Task: estimate the PET-OMat-S (machine-learned potential) result for NiGe₂ (C2/m) (-1.5% [100] uniaxial strain).
Answer: volume 15 Å³ per atom